crystal	system	method	remark	polar displacement of the metals along the armchair axis at s = 0.08 Å [Å]	polar displacement of the metals along the armchair axis at s = 0.17 Å [Å]	polar displacement of the metals along the armchair axis at s = 0.26 Å [Å]	polar displacement of the metals along the armchair axis at s = 0.37 Å [Å]	polar displacement of the metals along the armchair axis at s = 0.46 Å [Å]
an SnS-type monolayer of SiGeTe2 (Si and Te above, Ge and Te below)	uniform polarization reversal at fixed lattice, s is the path length over all atoms	r2SCAN+rVV10	not checked against measurements	0.31	0.26	0.19	0.09	0.00